DFT results

Hf5TiC6 (C2/m) was studied in RPBE, where its RPBE ΔE_ads(*N) equals -0.01 eV.

Within RPBE, a (0001)-oriented HfAl12 surface (P63/m, #176) is found to have a RPBE ΔE_ads(*N) of -1.10 eV.

Within RPBE, a (10-11)-oriented Ca3Pd2 surface (R-3, #148) is found to have a RPBE ΔE_ads(*N) of 0.13 eV.

a (10-10)-oriented Sc2GeC surface (P63/mmc, #194) was studied in RPBE, where its RPBE ΔE_ads(*N) equals -0.59 eV.

Within RPBE, a (131)-oriented Y2Si3 surface (Cmcm, #63) is found to have a RPBE ΔE_ads(*N) of -0.98 eV.